Computed values

Cs2InCrI6(110) surface (space group Fm-3m), 8.3 Å thick / PBEsol+DMFT (remark: not the ground state) / calculated band gap: 1.20 eV
SrPd5Bi2(001) surface (space group Immm), 11.5 Å thick / HSE06 / calculated band gap: 0.00 eV
VNbO4(100) surface (space group P-42_1m), 4.7 Å thick / r²SCAN / calculated band gap: 0.68 eV
YLuInSc3Pd6 (space group Imm2) / vdW-DF-cx / calculated band gap: 0.00 eV
LiFePb2O6, slab cut parallel to the (010) plane, ca. 8 Å thick, in the ordered crystal's own setting / PBEsol (remark: not the ground state) / calculated band gap: 0.00 eV
Ca6AuSb2, slab cut parallel to the (10-10) plane, slab thickness of about 14 Å, indexed in the ordered cell, Ca atoms nearest the surface replaced with La / v2-sregTM / calculated band gap: 0.00 eV
TaW2S4Te2 (space group Cm) / r2SCAN-L / calculated band gap: 0.00 eV
BaCaCdPAs(100) surface (space group Cmc2_1), 8.7 Å thick / BEEF-vdW / calculated band gap: 0.74 eV
TaRhAl2(110) surface (space group P4/mmm), 16.5 Å thick / HSE06 / calculated band gap: 0.00 eV
CrPd2Au6 (space group C2/m) / PBEsol+DMFT (remark: not the ground state) / calculated band gap: 0.00 eV
Zr4IrPt(101) surface (space group P4/mcc), 6.3 Å thick / r²SCAN / calculated band gap: 0.00 eV
Cd3Hg3S2Se4 (space group P1) / B3PW91 / calculated band gap: 1.11 eV
Ta3SiGe4 (space group P-43m) / HSE06 / calculated band gap: 0.00 eV
Ir8Cu(100) surface (space group I4/mmm), 16.2 Å thick / HSE06 / calculated band gap: 0.00 eV
GaAlS2Se(010) surface (space group Cm), 11.2 Å thick / PBEsol / calculated band gap: 1.89 eV
GaAl5(11-20) surface (space group P-6m2), 5.7 Å thick / HSE06 / calculated band gap: 0.00 eV
KIrS2 (space group R-3m), (11-20) surface, 5.6 Å film / HSEsol / calculated band gap: 0.00 eV
CaNi2Cu4 (space group I4/mmm) / r2SCAN+rVV10 / calculated band gap: 0.00 eV
PtNiZn3(001) surface (space group C2/c), 8.6 Å thick / HSE06 / calculated band gap: 0.00 eV
Y8IrZn2 (space group C2/m), (110) surface, 9.6 Å film / HSE06 / calculated band gap: 0.00 eV
Nb2Co2In (space group P4/mbm), (100) surface, 10.5 Å film / HSE06 / calculated band gap: 0.00 eV
Ca3Y(110) surface (space group P4/nmm), 8.0 Å thick / PBEsol / calculated band gap: 0.00 eV
cubic CsPbBr3 / r²SCAN / calculated band gap: 2.05 eV
La2Cu6P3(10-10) surface (space group P-62m), 12.4 Å thick / HSE06 / calculated band gap: 0.00 eV